Computed values

compound & functional & trap depth of the first electron [eV] & vertical trap depth of the first electron [eV] & correlation energy U of the defect center [eV] & E_binding [eV] \\
\hline
threefold vacancy beside Ta and Al in HfO2 at Δμ(O) = −1 eV & VASP (PBEsol, Makov-Payne) & 1.09 & 2.24 & 0.0434 & 0.806 \\